At the HISS level, Mg₃RuPd₂Ge₃ [P6̄2m] shows an electronic density of states near the Fermi level (within about 0.4 eV) of 0.319 states/eV per atom. At the r2SCAN+SOC level, a substitutional hafnium impurity at the niobium site in NbMo₃ [P4/mmm] (1/8 substitution) shows an electronic density of states near the Fermi level (within about 0.4 eV) of 0.525 states/eV per atom. According to OFR2, a neutral Fe vacancy in Fe3Ir [R-3m] (32-atom cell) has an electronic density of states near the Fermi level (within about 0.4 eV) of 0.759 states/eV per atom, a degree of spin polarisation around E_F of -14.75 %, a net spin magnetic moment per cell of 69.74 Bohr magnetons and a largest single-site spin moment (m_max) of 2.896 Bohr magnetons. According to DFT-r2SCAN, a neutral missing palladium atom in PdAl₅ [I4/mcm] (48-atom supercell) has an electronic density of states near the Fermi level (within about 0.4 eV) of 0.280 states/eV per atom. According to DFT-r2SCAN, a substitutional bismuth impurity at the molybdenum site (site 2 of 5) in ordered TaW₀.₅Mo₂.₅N₄ [P3m1] (5% Bi doping) has an electronic density of states near the Fermi level (within about 0.4 eV) of 0.374 states/eV per atom. At the DFT-PBEsol level, a substitutional tantalum impurity at the hafnium site in AlB2-type hafnium diboride [P6/mmm] (1/8 substitution) shows an electronic density of states near the Fermi level (within about 0.4 eV) of 0.135 states/eV per atom. According to r2SCAN+rVV10, Co₂Pt₂Ni₃ [R3̄m] has an electronic density of states near the Fermi level (within about 0.4 eV) of 1.034 states/eV per atom, a degree of spin polarisation around E_F of -70.97 % and a largest single-site spin moment (m_max) of 2.069 Bohr magnetons. At the DFT-HSE06 level, a substitutional rhenium impurity at the molybdenum site (site 1 of 2) in TaW₄Mo₃ [Pmmm] (1/12 substitution) shows an electronic density of states near the Fermi level (within about 0.4 eV) of 0.335 states/eV per atom. According to DFT-PBEsol, a neutral missing titanium atom (site 1 of 3) in Ti₅ZnAl₄ [P4/mmm] (40-atom supercell) has an electronic density of states near the Fermi level (within about 0.4 eV) of 0.889 states/eV per atom. At the vdW-DF3-opt1 level, Zr2Ti3V3N4 [Pm] shows an electronic density of states near the Fermi level (within about 0.4 eV) of 0.654 states/eV per atom. At the DFT-PBEsol level, a substitutional hafnium impurity at the palladium site (site 1 of 2) in D022 NbPd₃ [I4/mmm] (1/27 substitution) shows an electronic density of states near the Fermi level (within about 0.4 eV) of 0.540 states/eV per atom. According to r2SCAN+rVV10, a neutral scandium-on-indium antisite defect (site 2 of 2) in Sc₄NiIn₃ [P4/mmm] (32-atom supercell) has an electronic density of states near the Fermi level (within about 0.4 eV) of 0.568 states/eV per atom, a degree of spin polarisation around E_F of 23.03 %, a net spin magnetic moment per cell of 4.534 Bohr magnetons and a largest single-site spin moment (m_max) of 0.487 Bohr magnetons. According to r2SCAN+D3(BJ)-ATM+SOC, Cu substituting for Pd (site 2 of 3) in Lu3Pd4 [R-3] (1 in 16) has an electronic density of states near the Fermi level (within about 0.4 eV) of 0.467 states/eV per atom. At the DFT-r2SCAN level, a substitutional tungsten impurity at the molybdenum site in MoCuAl₄ [P4/mmm] (1/4 substitution) shows an electronic density of states near the Fermi level (within about 0.4 eV) of 0.469 states/eV per atom. According to DFT (LDA), Fe₇Al₄Ge₆ [Im3̄m] (remark: doubtful) has an electronic density of states near the Fermi level (within about 0.4 eV) of 0.585 states/eV per atom, a degree of spin polarisation around E_F of -64.61 % and a largest single-site spin moment (m_max) of 1.728 Bohr magnetons. At the DFT-PBEsol level, a substitutional nickel impurity at the ruthenium site (site 3 of 7) in Ru₇Ir₅ [P3m1] (4.76% Ni doping) shows an electronic density of states near the Fermi level (within about 0.4 eV) of 0.889 states/eV per atom. At the r2SCAN+SOC level, Hf2TiInC [P2/m] shows an electronic density of states near the Fermi level (within about 0.4 eV) of 0.635 states/eV per atom. At the r2SCAN+SOC level, a substitutional zirconium impurity at the titanium site in Ti₂GaN MAX phase (1/16 substitution) shows an electronic density of states near the Fermi level (within about 0.4 eV) of 0.418 states/eV per atom. At the DFT-HSE06 level, a substitutional zinc impurity at the germanium site in dinickel germanide [P6₃/mmc] (1/12 substitution) shows an electronic density of states near the Fermi level (within about 0.4 eV) of 0.389 states/eV per atom. At the DFT-PBEsol level, a neutral missing zirconium atom (site 1 of 2) in ScZr₄Se₈ [R3̄m] (26-atom supercell) shows an electronic density of states near the Fermi level (within about 0.4 eV) of 0.228 states/eV per atom. At the r2SCAN+SOC level, Ag₃Zn₃Al [P6₃/m] shows an electronic density of states near the Fermi level (within about 0.4 eV) of 0.226 states/eV per atom. According to mBEEF, Ag substituting for In in Mg6PtIn2 [P31m] (1 in 12) has an electronic density of states near the Fermi level (within about 0.4 eV) of 0.345 states/eV per atom. According to DFT (LDA), a neutral missing barium atom in Ba₂Pd₆SnP [R3̄m] (30-atom supercell) (remark: doubtful: the average over energy may be far from the value at the Fermi level itself, and can even change the other way) has an electronic density of states near the Fermi level (within about 0.4 eV) of 0.391 states/eV per atom. At the GFN1-xTB (tight binding) level, NaGe₆ [Cmcm] (remark: doubtful: it relaxed to a cell whose proportions differ from the given one's by over 8%) shows an electronic density of states near the Fermi level (within about 0.4 eV) of 0.270 states/eV per atom.